{"compound": "ordered Rb0.25Li1.75O", "space_group": "P-43m", "method": "LDA", "remark": "doubtful: it includes the strain energy of another functional's geometry", "mixing energy relative to Li2O and Rb2O in the Fm-3m structure [meV atom⁻¹]": 293.7}